1. TaNb7 (I4/mmm), neutral Nb vacancy (site 3 of 3), 32-atom cell, Ta-rich: r²SCAN+SOC (remark: doubtful: it includes the strain energy of another functional's geometry) formation energy 3.0 eV
2. SrRuCoAs2 (I-4m2, no. 119), K dopant on a Sr site (K(Sr)), sublattice concentration 1/5: HSE density of states within about 0.4 eV of the Fermi level 0.244 states/eV per atom
3. Hf3Zr2C2N3 (I4mm), neutral N vacancy (site 3 of 3), 50-atom cell: r²SCAN-L density of states within about 0.4 eV of the Fermi level 0.265 states/eV per atom
4. HfN (11-20) surface (P6_3/mmc, no. 194), 4.7 Å slab: r²SCAN work function 3.5 eV; vs experimental value: HfN (Fm-3m): work function = 3.7 eV
5. ordered Fe3Al0.25Ga0.75 (Imm2, no. 44): GGA-PBEsol formation energy -0.1 eV per atom
6. V11Ru (C2/m), Ta substituting for V (site 3 of 5), 1 in 22: r²SCAN density of states within about 0.4 eV of the Fermi level 1.246 states/eV per atom
7. RhIrB2O6 (R-3, no. 148): r²SCAN lattice constant a 4.669 Å, lattice constant c 14.49 Å
8. Mg2Ge2PSbAs2 (C2, no. 5): HSE elastic Debye temperature 298.9 K
9. LiC2HO2 (P-1), (010) surface, 14.1 Å film: vdW-DF-C09 (remark: doubtful: it includes the strain energy of another functional's geometry) surface energy 0.5 J/m²
10. Co2AlGe (Fm-3m), neutral Ge-on-Al antisite, 32-atom cell: HSE density of states within about 0.4 eV of the Fermi level 0.211 states/eV per atom, spin polarisation near the Fermi level 7.02 %, net spin moment of the cell 13.09 μB, largest spin moment on one atom 1.038 μB
11. Cs2RbTiF6 (I4/m, no. 87), O dopant on a F site (O(F)) (6-fold site), sublattice concentration 1/18: PBEsol+DMFT largest lasting moment of a d shell in the paramagnet 0.974 μB, largest instantaneous moment of a d shell 1.222 μB
12. MgHg2Te3 (010) surface (Cc, no. 9), 20.6 Å slab: MS-B86bl ionization energy 5.0 eV
13. IrBiS (Pca2_1, no. 29): LDA calculated widest gap near the Fermi level 0.633 eV, calculated gap between filled and empty levels 0.633 eV
14. FeCoHfSi2 (I-4m2, no. 119), neutral Co on the Fe site (Co(Fe)), 25-atom supercell: N12 density of states within about 0.4 eV of the Fermi level 0.541 states/eV per atom
15. AgGaOS (P21/c), (110) surface, 9.2 Å film: GGA-PBEsol ionization energy 6.0 eV
16. Ti2AlO5 (001) surface (Cmcm, no. 63), 14.5 Å slab: r²SCAN+D3(BJ) work function 3.2 eV